First-principles data

crystal, system, functional, remark, result
α-cristobalite SiO2(101) with 4.9 single silanols per nm², "band of the Si-O stretch of O bonded to Si and Zr (one mode per cell) at the reacting site after the step Zr-O-H* + Hf(NMe2)4 → Zr-O-Hf(NMe2)3* + HNMe2 (earlier: ZrCl4 binds at O-H and loses Cl as HCl, then H2O replaces the grafted group's Cl with OH, releasing HCl (three times)), 1.6 nm² cell", rev-vdW-DF2, not checked against measurements; the product may have lower forms, IR intensity per cell from the dynamic dipole normal to the surface 290 km/mol
otherwise Cl-covered Si(001)-2×1, "band of the bend of SiH bonded to two Cl and Si (the higher in wavenumber of 2 such; one mode per cell) at the reacting site after the step SiHCl3(g) → SiHCl2* + Cl* (at the two atoms of one dimer (bare Si and bare Si)), 2.4 nm² cell", rev-vdW-DF2, not checked against measurements; the product may have lower forms, IR intensity per cell from the dynamic dipole normal to the surface 2.4 km/mol
Ru(0001) surface with a (2×2) overlayer of O in hcp hollows at 0.25 ML coverage, "band of the Ru-C stretch of CH3 bonded to Ru (one mode per cell) at the reacting site after the step Pt(MeCp)Me3 → Pt(MeCp)Me2* + Me*, 1.0 nm² cell", PBEsol, not checked against measurements; the product may have lower forms, IR intensity per cell from the dynamic dipole normal to the surface 0.6 km/mol
amorphous InGaZnO4 slab bearing 6.9 OH per square nanometer of surface, "band of the bend of OH bonded to Ga and In (the higher in wavenumber of 2 such; one mode per cell) at the reacting site before the step O-ZrCl3* + H2O → O-ZrCl2(OH)* + HCl (earlier: ZrCl4 binds at O-H and loses Cl as HCl), 1.2 nm² cell", PBEsol, "not checked against measurements; one small patch, and a learned potential made the glass; other bonds also changed, which the equation doesn't show; rough, from few k-points", "absolute IR intensity A per cell (E ∥ surface, both directions summed) 59 km/mol"
(0001) face of beta-Si3N4 carrying 6.0 NH2 sites and 6.0 NH sites per nm², "band of the wag of NH2 bonded to Si (one mode per cell) at the reacting site before the step N-Hf(NH2)(NMe2)2* + NH3 → N-Hf(NH2)2(NMe2)* + HNMe2 (earlier: Hf(NMe2)4 binds at N-H and loses NMe2 as HNMe2, then NH3 replaces the grafted group's NMe2 with NH2, releasing HNMe2), 1.5 nm² cell", r2SCAN+rVV10, "not checked against measurements; less sure, as it couples to atoms that were held", IR intensity per cell from the dynamic dipole normal to the surface 19 km/mol
clean Mo(110), "band of the C-H stretch of CH3 bonded to Mo and Si (the 2nd highest in wavenumber of 3 such; one mode per cell) at the reacting site after the step SiHMe3 → SiMe3* + H*, 1.1 nm² cell", PBEsol, not checked against measurements; the product may have lower forms, IR intensity per cell from the dynamic dipole normal to the surface 0.3 km/mol
"hydroxylated monoclinic HfO2(-111), with 2.3 terminal OH and 2.3 bridging OH per nm²", "band of the bend of OH bonded to two Hf (the 2nd highest in wavenumber of 7 such; one mode per cell) at the reacting site before the step O-H* + O-Hf(OH)3* → (O)2Hf(OH)2* + H2O (earlier: HfCl4 binds at O-H and loses Cl as HCl, then H2O replaces the grafted group's Cl with OH, releasing HCl (three times)), 1.3 nm² cell", rev-vdW-DF2, not checked against measurements, IR intensity per cell from the dynamic dipole normal to the surface 19 km/mol
bare Al(111), "band of the rock of CH3 bonded to Si (mixed with the antisymmetric Si-C stretch of CH3 bonded to Si; the 2nd highest in wavenumber of 3 such; 2 modes per cell) at the reacting site after the step SiMe3(NMe2) → SiMe3* + NMe2*, 1.1 nm² cell", PBEsol, not checked against measurements; the product may have lower forms, IR intensity per cell from the dynamic dipole normal to the surface 0.3 km/mol